DFT results

1. hexagonal CNTa2 (#187): GGA-PBE (remark: doubtful: it includes the strain energy of another functional's geometry) E_rel (reference: Imm2 ordering, 62% unlike pairs) -5.992 meV per atom